rhombohedral VTi$_4$S$_8$ in R$\bar{3}$m by r²SCAN (remark: metallic, and in good metals electrons carry most of the heat) => Pugh's ratio B/G 1.32, longitudinal sound velocity v$_L$ 6.00 km s⁻¹, shear wave velocity 3.68 km s⁻¹, average elastic wave velocity v$_m$ 4.06 km s⁻¹, Debye temperature θ$_D$ 459 K, theoretical minimum κ$_L$ 1.1 W/m-K
monoclinic C$_6$H$_{18}$Cl$_4$N$_2$Pt in P2$_1$/c by r2SCAN+rVV10 => Pugh's ratio B/G 1.69, longitudinal sound velocity v$_L$ 3.06 km s⁻¹, shear wave velocity 1.76 km s⁻¹, average elastic wave velocity v$_m$ 1.95 km s⁻¹, Debye temperature θ$_D$ 269 K, theoretical minimum κ$_L$ 0.79 W/m-K
monoclinic Pt$_5$Pd$_5$V$_2$ in C2/m by r²SCAN (remark: metallic, and in good metals electrons carry most of the heat) => Pugh's ratio B/G 2.57, longitudinal sound velocity v$_L$ 4.65 km s⁻¹, shear wave velocity 2.35 km s⁻¹, average elastic wave velocity v$_m$ 2.64 km s⁻¹, Debye temperature θ$_D$ 320 K, theoretical minimum κ$_L$ 0.87 W/m-K
tetragonal ordered Hf$_{0.5}$Zr$_{1.5}$Zn in P4/mmm by r²SCAN (remark: metallic, and in good metals electrons carry most of the heat) => Pugh's ratio B/G 2.67, longitudinal sound velocity v$_L$ 4.44 km s⁻¹, shear wave velocity 2.22 km s⁻¹, average elastic wave velocity v$_m$ 2.49 km s⁻¹, Debye temperature θ$_D$ 273 K, theoretical minimum κ$_L$ 0.67 W/m-K
trigonal Sn$_2$CuIr in P$\bar{3}$m1 by r²SCAN (remark: metallic, and in good metals electrons carry most of the heat) => Pugh's ratio B/G 2.78, longitudinal sound velocity v$_L$ 4.00 km s⁻¹, shear wave velocity 1.97 km s⁻¹, average elastic wave velocity v$_m$ 2.22 km s⁻¹, Debye temperature θ$_D$ 246 K, theoretical minimum κ$_L$ 0.62 W/m-K
Cr4OF11 in C2 by r2SCAN+U => Pugh's ratio B/G 0.99, longitudinal sound velocity v$_L$ 5.48 km s⁻¹, shear wave velocity 3.60 km s⁻¹, average elastic wave velocity v$_m$ 3.94 km s⁻¹, Debye temperature θ$_D$ 521 K, theoretical minimum κ$_L$ 1.4 W/m-K
tetragonal InPt$_5$Mg$_4$ in P4/mmm by r²SCAN (remark: metallic, and in good metals electrons carry most of the heat) => Pugh's ratio B/G 2.28, longitudinal sound velocity v$_L$ 4.25 km s⁻¹, shear wave velocity 2.24 km s⁻¹, average elastic wave velocity v$_m$ 2.50 km s⁻¹, Debye temperature θ$_D$ 296 K, theoretical minimum κ$_L$ 0.77 W/m-K
suolunite (Ca$_2$Si$_2$O$_5$(OH)$_2$·H$_2$O) by r²SCAN => Pugh's ratio B/G 1.48, longitudinal sound velocity v$_L$ 6.75 km s⁻¹, shear wave velocity 4.02 km s⁻¹, average elastic wave velocity v$_m$ 4.45 km s⁻¹, Debye temperature θ$_D$ 610 K, theoretical minimum κ$_L$ 1.7 W/m-K
monoclinic LiTf in P2$_1$/c by r2SCAN+rVV10 => Pugh's ratio B/G 2.34, longitudinal sound velocity v$_L$ 3.50 km s⁻¹, shear wave velocity 1.83 km s⁻¹, average elastic wave velocity v$_m$ 2.05 km s⁻¹, Debye temperature θ$_D$ 260 K, theoretical minimum κ$_L$ 0.73 W/m-K
monoclinic PtNiSb$_4$ in P2/m by r²SCAN (remark: metallic, and in good metals electrons carry most of the heat) => Pugh's ratio B/G 2.00, longitudinal sound velocity v$_L$ 4.34 km s⁻¹, shear wave velocity 2.38 km s⁻¹, average elastic wave velocity v$_m$ 2.65 km s⁻¹, Debye temperature θ$_D$ 279 K, theoretical minimum κ$_L$ 0.63 W/m-K
monoclinic PdP$_4$ in P2$_1$/c by r²SCAN (remark: metallic, and in good metals electrons carry most of the heat) => Pugh's ratio B/G 2.44, longitudinal sound velocity v$_L$ 5.72 km s⁻¹, shear wave velocity 2.94 km s⁻¹, average elastic wave velocity v$_m$ 3.30 km s⁻¹, Debye temperature θ$_D$ 382 K, theoretical minimum κ$_L$ 0.98 W/m-K
orthorhombic In$_4$Rh$_2$SrBa in Amm2 by r²SCAN (remark: metallic, and in good metals electrons carry most of the heat) => Pugh's ratio B/G 2.00, longitudinal sound velocity v$_L$ 3.41 km s⁻¹, shear wave velocity 1.87 km s⁻¹, average elastic wave velocity v$_m$ 2.08 km s⁻¹, Debye temperature θ$_D$ 212 K, theoretical minimum κ$_L$ 0.46 W/m-K